{"formula": "Pt(111)/ThO2(110) interface", "xc": "r2SCAN+rVV10 with HSE06 band edges", "electron injection barrier [eV]": 3.85}
{"formula": "W(110)/polar orthorhombic hafnia-type HfO2(210) interface", "xc": "r2SCAN+rVV10", "interfacial separation [angstrom]": 1.43}